Calculated properties

- Cr2AlC (R-3m), (11-20) surface, 4.2 Å film: DFT-PBEsol WF 4.3 eV
- Mg2RuH6 (Fm-3m, no. 225): HSE12 calculated energy gap 5.0 eV